Simulation summary

r2SCAN predicts that the C_O-Cuᵢ associate in monoclinic HfO₂ (O site (4 × Hf, 2.14–2.25 Å), q = -1) has a mean Bader charge on 2 Hf atoms at 2.2 Å from the defect centre of 2.51 e, a Bader charge of one Hf atom 2.3 Å from the defect center of 2.52 e, a Bader charge of one O atom 2.4 Å from the defect center (lower value of the 2 types at that distance) of -1.36 e, a Bader charge of one O atom 2.4 Å from the defect center (higher value of the 2 types at that distance) of -1.30 e, a mean Bader charge on 2 O atoms at 2.6 Å from the defect centre of -1.33 e and a Bader charge of one O atom 2.8 Å from the defect center of -1.28 e.
LAK on r2SCAN geometries predicts that an O atom (bonded to 1 In, 2 Ga and 1 Zn; 3.07 Å from the defect) at an O vacancy holding one H (charge -1; as H on metal; the missing O was bonded to 3 Ga; nearest metals Ga at 1.7 Å, Ga at 2.0 Å, Ga at 2.2 Å, Ga at 3.0 Å and Zn at 3.3 Å) in amorphous phase of InGaZnO₄ (3 K/ps quench) (remark: such values missed their lab check; a learned potential made the glass; metals trap two of the electrons, and in HSE06 such forms are almost never as stable as charge +1) has a ¹⁷O quadrupolar coupling constant C_Q of -3.47 MHz.
HSE06 predicts that the N_P-Hᵢ associate in InP (charge 0, spin 1/2, about C3v symmetry, nucleus: N with 1 H at 1.03 Å and 3 In at 2.23 Å, part of the defect, 3.35 Å from the atom with the most spin) has a ¹⁴N Fermi contact hyperfine constant of 55.0 MHz, a ¹⁴N anisotropic hyperfine constant b (A∥ = a + 2b) of 3.35 MHz, a ¹⁴N nuclear quadrupole coupling constant of 0.03 MHz, a Voronoi spin population of the atom of 0.062 electrons, a s-orbital spin population in the atom's PAW sphere of 0.018 electrons and a l = 1 component of the spin population in the atom's PAW sphere of 0.038 electrons.
PBE0-D3(BJ) on r2SCAN+rVV10 geometries gives one triplet O2 molecule in non-crystalline ZrSiO₄ (site of lowest insertion energy in one supercell, nearest atom of the unperturbed glass 2.75 Å from its center, tightest contact O–O 2.85 Å) (remark: not checked against measurements; a learned potential made the glass; the search can miss sites where the gas takes an electron or reacts) an insertion energy (from the gas phase, negative when bound) of -0.16 eV.
r2SCAN-D4/SMD//B3LYP-D4 predicts that the aqueous cleavage of the B-O bond of B(OH)2-OSi(OH)3 (a cluster model of borosilicate glass) by HF (4 further explicit waters, etchant at 1 mol/L, associative path) (remark: this method missed its lab check) has a G(reactant complex) − G(separated reactants) at 25 °C of 7.9 kJ mol⁻¹, a Gibbs free energy of the first transition state (B-F bond formation) relative to the separated reactants at 25 °C of 38.7 kJ mol⁻¹, a ΔG for forming the first intermediate, an adduct, from the separate reactants at 25 °C of 10.0 kJ mol⁻¹, a relative Gibbs energy of TS2 (hydrogen transfer, 25 °C, separated reactants as zero) of 22.4 kJ mol⁻¹, a Gibbs free energy of the second intermediate (adduct) relative to the separated reactants at 25 °C of 25.0 kJ mol⁻¹ and a TS3 free energy vs. free reactants (B-O bond rupture, 25 °C) of 33.3 kJ mol⁻¹.
r2SCAN molecular dynamics predicts that the recoil ejection of Br from the surface of OH-bearing amorphous Al₂O₃ in reconstructed form, with OH exchanged for Br at 0.9 per nm² (Br atom 0.55 Å below the topmost atom, with 1 Br-Al bond to the surface, 6.992 eV recoil along the outward surface normal, 1.11 nm² cell, 0 K, single trajectory) (remark: the fragment may still share charge with the slab where its flight was stopped; a learned potential made the glass) has a Br kinetic energy perpendicular to the surface at 113.8 fs of 2.33 eV and a Br kinetic energy perpendicular to the surface at 134.8 fs of 2.08 eV.
PBEsol + non-self-consistent spin-orbit coupling on rescaled r2SCAN geometries gives a free-standing 0.77 nm diameter [111] nanowire of Nb3Al (space group Pm-3n) (24 atoms per repeat, as Al6Nb18, 300 K, current along the wire) (remark: not checked against measurements; functionals differ widely on its moments; very sensitive to the Fermi level) a ballistic conductance Gb with EF shifted by -0.2 eV of 4.92 G₀, a ballistic conductance Gb with EF shifted by -0.1 eV of 5.66 G₀, a ballistic conductance Gb with EF shifted by +0.1 eV of 2.30 G₀ and a ballistic conductance Gb with EF shifted by +0.2 eV of 1.65 G₀.
r2SCAN gives the point defect Gaᵢ in GaP (spin state with total moment 0 μB for defect charge +1 and 1 μB for defect charge 0) (remark: one charge is never the lowest (negative U); one vibration describes it poorly; from an extrapolated curve; such barriers missed their lab check, and real ones can be far lower) a classical electron trapping barrier from configuration-coordinate potential energy curves, defect charge +1 before capture of 0.27 eV and a Marcus activation energy for electron capture by the defect in charge state +1 of 0.16 eV.
r2SCAN gives Ge-doped InAlP₂ (P-4m2, 6.25% of In sites substituted, 6.8×10²⁰ cm⁻³) (ordered alloy, neutral dopants in a periodic supercell, undoped r2SCAN lattice parameters, without SOC) (remark: not checked against measurements) a net magnetisation per impurity atom of 0.93 μB, a magnetic moment of the germanium atom of 0.15 μB and a moment carried by the atoms neighbouring germanium of 0.26 μB.
r2SCAN+rVV10 on r2SCAN geometries gives interstitially incorporated Ti in amorphous Si₂N₂O (charge q = +1, EF − E_VBM = Eg/2, mean of the per-cell minimum-energy sites) (remark: not checked against measurements; a learned potential made the glass; the guest binds to a flaw of the glass in some cells; the glass settled further in some cells) a solution energy with respect to elemental bulk Ti of -0.92 eV and a solution energy (atomic Ti reference) of -5.80 eV.
RPBE//r2SCAN+rVV10 predicts that the etch step (*Si)2(*SiH)SiF + HF(g) → (*Si)(*SiH)SiF2 + *SiH (HF breaking the Si-Si back bond; doped with P; P in place of a subsurface Si, two bonds from the site) on H/Si(100)-(2×1) with H-Si-Si-H dimers (in-plane cell area of 1.18 nm²) (remark: r2SCAN+rVV10 missed its lab check on barriers; a state is metallic, and so sensitive to the k-mesh; for very heavy doping, and the dopant's effect is uncertain by about 0.1 eV) has an intrinsic activation barrier (referenced to the adsorbed reactants) of 1.62 eV, a ΔE‡ measured from the separated reactants of 1.56 eV and a ΔE‡_rev of 1.74 eV.
rev-vdW-DF2//r2SCAN+rVV10 gives the etch step (*N)3Si(NH2) + HF(g) + NH3(g) → (*N)2SiF(NH2) + *NH + NH3(g) (HF breaking the Si-N back bond, with NH3 as the proton's relay) on β-Si3N4(10-10) with 4.5 NH2 and 4.5 NH per nm² (1.32 nm² cell) (remark: not checked against measurements) a total binding energy of the two coadsorbed reactants relative to the free molecules and surface (negative if bound) of -1.43 eV, a ΔE_rxn with reactants and products at infinite separation of -0.48 eV and a ΔE_rxn (separated reactants → separated products, best site found) of -0.77 eV.
CCSD(T)//ωB97X-D3(BJ) predicts that the gas-phase dissociative electron attachment e⁻ + Sn(NHMe)(NEtMe) → Sn(NHMe) + NEtMe⁻ (remark: not checked against measurements) has a thermodynamic threshold energy at 0 K of 2.10 eV.
r2SCAN gives an O atom (bonded to 1 In, 1 Ga and 2 Zn; 2.63 Å from the defect) at interstitial H (charge +1; as a hydroxyl; nearest metals Zn at 2.3 Å, Zn at 2.4 Å, Zn at 2.5 Å, Ga at 2.8 Å and Zn at 2.8 Å) in amorphous phase of In-Ga-Zn-O with 1:3:6 cation stoichiometry (remark: such values missed their lab check; a learned potential made the glass) a ¹⁷O quadrupolar coupling constant C_Q of 4.98 MHz and a quadrupole asymmetry parameter η of 0.82.
r2SCAN gives a Ga atom (with a share of the trapped electrons; neighbours O at 1.92, 1.92, 2.11 and 2.27 Å; nearest metal Ga at 2.43 Å; 1.69 Å from the defect) at an O vacancy holding one H (charge -1; as H on metal; the missing O was bonded to 3 Ga and 1 Zn; nearest metals Ga at 1.6 Å, Ga at 1.7 Å, Ga at 2.3 Å, Zn at 2.6 Å and Ga at 3.4 Å) in amorphous Ga-Zn mixed oxide with a molar Ga-to-Zn ratio of 5:1 (remark: such values missed their lab check; a learned potential made the glass; metals trap two of the electrons) a ⁷¹Ga quadrupole coupling C_Q (eQV_zz/h) of -27.3 MHz and a quadrupole asymmetry parameter η of 0.83.
r2SCAN on r2SCAN+rVV10 geometries predicts that the reaction Si-O + H2 → Si-H + H-O of one molecule with one Si-O bond in low-density amorphous form of SiO₂ (for one representative 1.61 Å Si–O bond, attacked Si coordinated by 4 O, leaving O by 2 Si, Si–O–Si angle 125°) (remark: the same calculation in r2SCAN+rVV10 missed its lab check on reaction energies; the glass is a bond-switching model) has a ΔEr with respect to the isolated gas molecule and the empty glass host (exothermic if < 0) of 1.82 eV.
r2SCAN with a full core hole predicts that an O atom (of a hydroxyl; neighbours Ga at 1.85 Å (which has 4 O), In at 2.35 Å (6 O), In at 2.49 Å (6 O); H at 1.013 Å; 1.01 Å from the defect) at interstitial H (charge +1; as a hydroxyl; nearest metals Ga at 2.4 Å, In at 2.8 Å, Ga at 2.8 Å, In at 3.0 Å and Ga at 3.1 Å) in amorphous In-Ga mixed oxide with a molar In-to-Ga ratio of 1:2 (broadened by 1 eV, energy scale aligned to the experimental peak of ZnO) (remark: such values missed their lab check; a learned potential made the glass) has an O K-edge NEXAFS peak position (5th of 5) of 546.4 eV.
HISS gives interstitial H near the interface of amorphous Al2O3 on ZnO(11-20) (1.9 Å inside a-Al₂O₃ from interface 1, coordinated by 1 O (q = +1) or 1 Al (q = -1)) (remark: one site in one model; one charge is only metastable; the same calculation in HSE06 missed its lab check) a thermodynamic charge-state transition energy (+1/0) from the valence band top of ZnO of 6.11 eV and a thermodynamic charge-state transition energy (+1/-1) from the valence band top of ZnO of 4.16 eV.
r2SCAN-D4//ωB97X-D3(BJ) predicts that the gas-phase silylation reaction RuCl₄ + SiHCl₃ → Ru(SiCl₃)Cl₃ + HCl (remark: not checked against measurements; a ground state's spin is unsure) has a ΔH_rxn at 298 K of -40.1 kJ mol⁻¹.
transition-state theory on r2SCAN+rVV10 predicts that the etch step (*Ge)SiCl3 + HCl(g) → *GeH + SiCl4(g) (HCl breaking the last Si-Ge back bond) on Ge(111), with one H on each top Ge atom (1.25 nm² cell) (remark: this method missed its lab check on barriers) has a log10 of the reaction rate per free site in s⁻¹ from the gas phase at 1 Torr and 25 °C of -26.1, a log10 of the reaction rate per free site in s⁻¹ from the gas phase at 1 Torr and 250 °C of -13.7, a log10 of the reaction rate per free site in s⁻¹ from the gas phase at 1 Torr and 600 °C of -7.0, a log₁₀[k(25 °C)/s⁻¹] for reaction from the adsorbed complex of -20.7 and a log₁₀[k(250 °C)/s⁻¹] for reaction from the adsorbed complex of -7.3.
DD-r2SCAN gives Al on Y's site next to F on O's site in cubic Y2O3 (space group Ia-3) (in its lowest form at each charge) (remark: not checked against measurements) an Ω_rel at q = 0 of -10.6 Å³.
PBEsol on r2SCAN geometries gives interstitially incorporated Hf in amorphous Cu₅₀Ta₅₀ (atom relaxed after insertion at the largest voids, unweighted mean over sites) (remark: not checked against measurements; a learned potential made the glass; some hops end in hardly any well) a solution energy at the transition state of the lowest-barrier hop (bulk Hf reference) of 1.77 eV.
PBEsol on r2SCAN+rVV10 geometries gives an isolated slab with 6 metal-atom layers built from bulk ferroelectric Pca21 HfO₂ in the (010) orientation (polar along c, 2×1 lateral cell, bare faces, 2 Gd for Hf with 1 O vacancy per 53 Å², dopants in the innermost layers) (remark: not checked against measurements; includes the doped film's leaving its phase; its sign can depend on which middle layer the dopants took) a change in vacuum level difference upon doping (initially higher-E_vac face minus initially lower-E_vac face) of -0.32 eV.
r2SCAN gives an In atom (bonded to 6 O; to 5 O without the defect; 2.75 Å from the defect) at interstitial H (charge +1; as a hydroxyl; nearest metals Ga at 2.4 Å, In at 2.6 Å, In at 2.8 Å, In at 2.9 Å and Zn at 3.2 Å) in amorphous phase of In-Ga-Zn-O with 10:1:1 cation stoichiometry (remark: not checked against measurements; a learned potential made the glass; includes a lasting rearrangement of the glass; without the cell's charged background, about 0.2 eV higher per unit of positive charge; with the core hole its sign may differ) an In 1s BE shift (initial state only) vs. mean In BE of the defect-free film of 0.02 eV and an In 1s binding energy shift in the initial-state approximation, relative to the same atom without the defect of 0.32 eV.
r2SCAN+rVV10 gives a wurtzite AlN(0001) capacitor with short-circuited W(110) electrodes (8 cation planes thick, bcc W strained to fit the film, abrupt single-domain model, polarized from bottom to top, with one N vacancy in the layer of cation plane 6 from the bottom, one per 42 Å², neutral cell, planes counted from the interface that the polarization points away from) (remark: not checked against measurements) a layer-resolved defect-induced band shift vs. EF (cation layer 7) of -0.92 eV and a layer-resolved defect-induced band shift vs. EF (cation layer 8) of -0.25 eV.
HSE06 ΔSCF gives a Ga atom (bonded to 1 H at 1.69 Å and 3 O at 1.79 to 1.85 Å; bonded to the added H; 1.0 Å into the amorphous In3GaZn2O8 from the interface) at an O vacancy with added 2 H (charge +2; 0.4 Å into the amorphous In3GaZn2O8 from the interface) in a stack of amorphous HfO₂ film on amorphous In₃GaZn₂O₈ (remark: atoms' shifts narrowly missed their lab check; one small model of the interface) a ΔEB(Ga 2p) referenced to the average line position inside the a-In₃GaZn₂O₈ layer without the defect of 0.96 eV.
B3LYP-D4/C-PCM gives the third transition state in the aqueous cleavage of the Ge-O bond of Ge(GeH3)(OH)2-OGeH3 (a cluster model of germanium's native oxide) by HF with H3O⁺ (3 further explicit waters, etchant at 1 mol/L, its parts already together, associative path; at this point: Ge-O breaks) a germanium–oxygen separation along the bond to the leaving group of 2.994 Å and an imaginary frequency magnitude of 72 cm⁻¹.
optB88-vdW//rev-vdW-DF2 gives the dissociation of adsorbed H₂O₂ into adsorbed OOH and H on CO-precovered Ir(111) (7.8 CO per nm²) (A = 1.03 nm²) (remark: not checked against measurements; the layer rearranges into a higher form than its reference, and a lower one may exist; an adsorbed state may be short-lived) a ΔrE for separately adsorbed species of 0.14 eV.
B3LYP-D4/C-PCM predicts that the second intermediate in the aqueous oxidation of the Si-C bond of Si(OH)F2-CH2SiH3 (a cluster model of SiC or SiCO) by peracetic acid (3 further explicit waters, etchant at 1 mol/L, multistep oxidation; at this point: adduct) has a silicon–carbon separation along the bond to the leaving group of 1.888 Å.
optB88-vdW on rev-vdW-DF2 geometries predicts that an ordered monolayer of the carboxylic acid C7H5F9O2 (R-COOH → RCOO* + H*, R = 1H,1H,2H,2H-perfluorohexyl, H* on a surface anion) on pristine anatase TiO₂(101) (remark: not checked against measurements; a small difference, which magnifies errors) has a differential reaction energy per molecule from 2.07 to 2.58 molecules/nm² (negative = favorable) of -2.4 eV and a differential reaction energy per molecule from 2.58 to 3.45 molecules/nm² (negative = favorable) of -1.6 eV.
harmonic transition-state theory on RPBE//rev-vdW-DF2 predicts that Ru(CO)₅(ads) → Ru(CO)₄(ads) + CO(ads) on RuAl(100) (Al termination, Al precoverage 14.9 nm⁻²) (A = 1.61 nm²) (remark: an adsorbed state may be short-lived; the surface itself rearranges; the layer is metastable; may be too fast, as any rise to the separated fragments isn't counted; further bonds break past the saddle) has a decadic logarithm of the forward rate coefficient in s⁻¹ at 200 °C of 11.6, a decadic logarithm of the forward rate coefficient in s⁻¹ at 300 °C of 11.8 and a decadic logarithm of the forward rate coefficient in s⁻¹ at 400 °C of 11.9.
HSE06 on r2SCAN geometries gives an extra Ru atom in amorphous La2Hf2O7 (charge 0, mean over cells' lowest sites) (remark: not checked against measurements; a learned potential made the glass) a solution energy (atomic Ru reference) of -2.66 eV.